Calculated properties

TlCuTeS3 (Cmcm, #63) by r2SCAN → total DOS at the Fermi energy calculated with SOC 0.31 per eV per atom